DFT results

Q: What does DFT-LDA give for the (11$\bar{2}$0) facet of magnesium cyanamide (MgCN$_2$) [R$\bar{3}$m] (8.2 Å film)?
A: The electron affinity is 2.16 eV.

Q: What does HSE06 hybrid DFT give for the (110) facet of TlCuHfS$_3$ [Cmcm] (3.5 Å film)?
A: The electron affinity is 3.82 eV.

Q: What does r2SCAN meta-GGA give for the (100) facet of In$_2$AlAs$_3$ [C2] (18.9 Å film)?
A: The electron affinity is 4.09 eV.

Q: What does GGA-PBEsol give for the (111) facet of antifluorite dimagnesium carbide (15.7 Å film)?
A: The electron affinity is 2.21 eV.

Task: estimate the HISS+SOC result for the (100) facet of Rb$_2$MgCl$_2$I$_2$ [I4/mmm] (5.1 Å film).
Answer: electron affinity 1.72 eV

Q: What does sX-LDA give for the (010) facet of SrH$_2$PbO$_2$Br$_2$ [Cm] (6.0 Å film)?
A: The electron affinity is 2.25 eV.

Q: What does HSEsol give for the (100) surface of ZnSeF [C2] (13.6 Å film)?
A: The electron affinity is 4.05 eV.

Task: estimate the r2SCAN meta-GGA result for a thin film exposing the (100) face of barium copper sulfur fluoride (BaCuSF) (about 8 Å thick, with H for the outermost F).
Answer: electron affinity 1.76 eV